Simulation summary

- WCo₂GeSi₂ (P4mm): GGA-PBEsol density of electronic states g(E) within roughly 0.2 eV on either side of the Fermi level 0.647 states/eV per atom
- lithium hexafluorobismuthate (P312): vdW-DF3-opt1 formation energy per atom -2.27 eV atom⁻¹